InGaZnO$_{4}$:Sb (R3m) at a doping concentration of 4.9×10²⁰ cm⁻³ (4% of Ga replaced), gallium and zinc occupying different crystal layers, neutral dopant superlattice, r2SCAN cell parameters of the undoped host, SOC excluded / TASK on r2SCAN geometries (remark: not checked against measurements) / ΔE$_{V}$ on doping (host-core aligned): -0.001 eV / spectral weight retained by the valence band edge: 99 % / Sb character at the top of the valence band: 0.0 %
In-Ga-Zn oxide (amorphous, 2:3:1 metal atomic ratio), In atom (bonded to 5 O; 3.06 Å from the defect) at interstitial H (charge -1; as H on metal; nearest metals In at 1.8 Å, Ga at 1.8 Å, Zn at 2.8 Å, Ga at 3.0 Å and In at 3.1 Å) / HSE06 on r2SCAN geometries (remark: such values missed their lab check, which had only other elements; a learned potential made the glass; usually not the lowest form at this charge; the sign means little, as η is near 1) / ¹¹⁵In NMR quadrupolar coupling parameter C_Q: 143 MHz
NH$_{2}$/NH-terminated β-Si$_{3}$N$_{4}$(0001) (6.0 NH$_{2}$/nm², 6.0 NH/nm²), etch step (*N)2TiF2 + HF(g) → (*N)TiF3 + *NH (HF breaking the Ti-N back bond; once the site has reacted with 1 HF; Ti in place of the reacting Si atom; the site also has a dative bond to *NH2), simulation cell of 1.50 nm² / r2SCAN+rVV10 / highest occupied orbital energy of the initial slab on the absolute vacuum scale: -4.66 eV / slab conduction band minimum (CBM) including surface states, relative to vacuum, before reaction: -2.15 eV
third transition state in the aqueous cleavage of the Si-O bond of Si(OH)F2-OSiH3 (a cluster model of SiO2) by water (helped by acetic acid), 3 further explicit waters, etchant at 1 mol/L, associative path; at this point: H transfer / ωB97M-V/SMD//B3LYP-D4 / WBI of the Si–O bond to the leaving group: 0.42 / q$_{IAO}$(central Si): 1.97 e / q$_{IAO}$(leaving O): -0.89 e